Simulation summary

compound, case, functional, remark, result
CCHC* → CHC* + C* on O-precovered Ru(0001) (3.9 O/nm²), supercell area of 1.02 nm², harmonic transition-state theory on RPBE//rev-vdW-DF2, "the barrier may be too high, as the path starts above the reactants' lowest state", "decadic logarithm of the forward rate coefficient in s⁻¹ at 200 °C 0.1; decadic logarithm of the forward rate coefficient in s⁻¹ at 300 °C 2.5; decadic logarithm of the forward rate coefficient in s⁻¹ at 400 °C 4.2; common logarithm of the rate constant of the back reaction in s⁻¹ per site, at 300 °C and unit coverages 5.7"
elementary step SiH₃N(CH₃)₂* + * → N(CH₃)₂* + SiH₃* on Mo(321), -, harmonic transition-state theory on r2SCAN+rVV10//rev-vdW-DF2, the same calculation in rev-vdW-DF2 missed its lab check on barriers; it probably has a faster way to split, "decadic logarithm of the forward rate coefficient in s⁻¹ at 200 °C 11.1; decadic logarithm of the forward rate coefficient in s⁻¹ at 300 °C 11.5; decadic logarithm of the forward rate coefficient in s⁻¹ at 400 °C 11.7; common logarithm of the rate constant of the back reaction in s⁻¹ per site, at 300 °C and unit coverages 0.3; log10 of the probability of reaction per surface impingement from the gas at 300 °C 0.0"